DFT results

r²SCAN on r²SCAN+rVV10 geometries gives a surface Hf atom (bonded to 6 O, and to N of the adsorbate; 1.3 Å below the adsorbate-free surface's top heavy atom; one of 2 alike) beside reacted benzotriazole (split into C6H4N3 (on Hf) and H (on O)) on bare, unpassivated (-111) surface of the monoclinic polymorph of HfO<sub>2</sub> (adsorbed at an areal density of 0.76/nm²) (remark: other products may be lower) a Bader charge of Hf (ground state) of 2.64 e, a Bader charge of Hf (with the core hole, counting its charge) of 2.76 e and a range of the initial-state Hf 4f7/2 shifts over the like atoms (highest less lowest) of 0.16 eV.